SevenNet-l3i5 (machine-learned potential) run on Al3As2Sb(100) slab (No. 119), 8.3 Å thick film finished: surface energy per unit area = 0.56 J/m2
EAM (force field) run on Fe3PtNi2 (No. 12) (remark: without LO-TO splitting) finished: top zone-centre optical mode = 285 cm-1
LDA run on CaAg(001) slab (No. 63), 11.7 Å thick film (remark: doubtful: it includes the strain energy of another functional's geometry) finished: surface energy per unit area = 0.83 J/m2
PBE run on CdI2-type palladium ditelluride(10-10) slab, 14.2 Å thick film finished: surface energy per unit area = 0.35 J/m2
PBEsol run on Co3B (Pnma), (010) surface, 9.8 Å film finished: magnetization M = 0.92 μB/atom
r2SCAN run on Ba2PtH6 (Cmce), (110) surface, 8.2 Å film (remark: doubtful: it includes the strain energy of another functional's geometry) finished: surface energy per unit area = 0.56 J/m2
rVV10 run on Nb2W2MoS10 (No. 8), ultrathin sheet, 2 ML finished: near-Fermi-level density of states (DOS, window half-width ≈ 0.2 eV) = 0.384 states/eV per atom
PET-MAD-S 1.6+D3(BJ) (machine-learned potential) run on Hf2ZrTiO8 (No. 82) finished: E_mix (ref. Hf3TiO8 and Zr3TiO8, both I-42m) = -0.640 meV atom⁻¹
r2SCAN run on SnSi7Ge8 (F-43m) finished: V/N = 22.2 A^3/atom
PBE run on Li4AlGa3O8 (No. 5) (remark: doubtful) finished: directionally averaged hole effective mass (harmonic mean) = 2.250 m_e
PBEsol run on PbSiGe2(11-20) slab (No. 160), 6.3 Å thick film finished: near-Fermi-level density of states (DOS, window half-width ≈ 0.2 eV) = 0.277 states/eV per atom
PBE+D3(BJ) run on SnGeSi2O8 (No. 5) finished: V/N = 14.0 A^3/atom